DFT results

WC predicts that InGaAl2O6 (R3) has a directional harmonic mean hole mass ⟨1/m_h*⟩⁻¹ of 1.814 mₑ. LDA gives ordered Ge1.5Si1.5N4 (C2, No. 5) (uniaxial strain ε = +1.2% along [001]) (remark: doubtful) a directional harmonic mean hole mass ⟨1/m_h*⟩⁻¹ of 1.361 mₑ. PBE gives ordered Ge0.3Si0.7 (Cm, No. 8) (uniaxial strain ε = -1.2% along [100]) a directional harmonic mean hole mass ⟨1/m_h*⟩⁻¹ of 0.174 mₑ, an E(ε) − E(0) of 1.560 meV/atom and a tension-positive uniaxial stress of -1.895 GPa. PBE gives C3Si5 (C2/c, No. 15) a directional harmonic mean hole mass ⟨1/m_h*⟩⁻¹ of 0.411 mₑ. r²SCAN+rVV10 gives ordered PbZr0.5Ti0.5O3 (P4/mmm, No. 123) a directional harmonic mean hole mass ⟨1/m_h*⟩⁻¹ of 0.462 mₑ. LDA predicts that ordered KCl0.5Br0.5 (P4mm, No. 99) has a directional harmonic mean hole mass ⟨1/m_h*⟩⁻¹ of 1.006 mₑ. LAK predicts that c-sodium thioantimonate has a directional harmonic mean hole mass ⟨1/m_h*⟩⁻¹ of 1.069 mₑ. PBEsol predicts that Y2SiWO8 (I-4, No. 82) (uniaxial strain ε = +1.5% along [001]) (remark: doubtful) has a directional harmonic mean hole mass ⟨1/m_h*⟩⁻¹ of 1.971 mₑ.